Calculated properties

crystal & case & method & remark & result \\
\hline
HN(CH$_{3}$)$_{2}$* → CH$_{3}$NHCH$_{2}$* + H* on Ru(0001) & - & RPBE//rev-vdW-DF2 & - & activation barrier from the adsorbed reactant 0.79 eV; energy of the transition state relative to the gas-phase reactant 0.36 eV \\
reaction Mo(CH2CHCH2)Cp(CO)2* → Mo(CH2CHCH)Cp(CO)2* + H* on Mo(110) & - & RPBE//rev-vdW-DF2 & it probably has a faster way to split & activation barrier from the adsorbed reactant 0.86 eV; energy of the transition state relative to the gas-phase reactant -1.47 eV \\
splitting of chemisorbed SiHI into adsorbed SiH and an iodine adatom on Si-terminated Mo$_{3}$Si(110) & - & RPBE//rev-vdW-DF2 & - & activation barrier from the adsorbed reactant 0.08 eV \\
SiBr$_{2}$I(a) → SiBrI(a) + Br(a) on the Si-terminated (112) face of the tetragonal polymorph of MoSi$_{2}$ & - & optB88-vdW//rev-vdW-DF2 & the same calculation in rev-vdW-DF2 missed its lab check; the saddle has no imaginary mode on a rigid slab & activation barrier from the adsorbed reactant 0.17 eV \\
the reaction CH2C(CH2)C(CH)CH* → CH2C(CH2)CCH* + CH* on Ru/Si-terminated CsCl-type RuSi(110) & - & rev-vdW-DF2 & this method missed its lab check; the surface itself rearranges & activation barrier from the adsorbed reactant 1.17 eV \\
*AlH$_{2}$F → *AlHF + *H on the Al/Co-terminated CoAl(110) facet & - & rev-vdW-DF2 & this method missed its lab check & activation barrier from the adsorbed reactant 0.01 eV; energy of the transition state relative to the gas-phase reactant -3.44 eV \\
the reaction CHNH2* → CNH2* + H* on Co/Si-terminated CoSi(100) & - & RPBE//rev-vdW-DF2 & - & activation barrier from the adsorbed reactant 0.86 eV \\
the reaction Ni(CH3CH(CH3)NC(CH2)NCH(CH3)CH3)* → Ni* + CH3CH(CH3)NC(CH2)NCH(CH3)CH3* on Ni/Si-terminated NiSi(111) & - & RPBE//rev-vdW-DF2 & - & activation barrier from the adsorbed reactant 0.65 eV \\
the reaction Co(CO)2* → Co(CO)* + CO* on Si-terminated CoSi2(111) & - & r²SCAN+rVV10//rev-vdW-DF2 & the same calculation in rev-vdW-DF2 missed its lab check & activation barrier from the adsorbed reactant 0.02 eV \\
reaction Ti(Cp)* → Ti* + (Cp)* on Si/Ti-terminated C54-TiSi2(131) (axes a < b < c) & - & rev-vdW-DF2 & this method missed its lab check; a much lower path may exist & activation barrier from the adsorbed reactant 1.71 eV \\
Co(0001) surface reaction cyclo[CH$_{2}$CH$_{2}$CH$_{2}$CHCHCH]* → 1,3-cyclohexadiene* + H* & chd: 1,3-cyclohexadiene & r²SCAN+rVV10//rev-vdW-DF2 & the same calculation in rev-vdW-DF2 missed its lab check & activation barrier from the adsorbed reactant 0.20 eV \\
dissociation step *CHCCHC → *CCHC + *CH on the (111) facet of Rh & - & rev-vdW-DF2 & this method missed its lab check; a much lower path may exist & activation barrier from the adsorbed reactant 1.31 eV \\